clean Nb(110) surface after uptake of 4.3 I atoms/nm², removal of one surface atom as NbI3(g), 0.92 nm² slab cell; r²SCAN+rVV10 (remark: not checked against measurements; an upper bound); E_rem, lowest value among the sites found, any ligands sourced from the surface 10.26 eV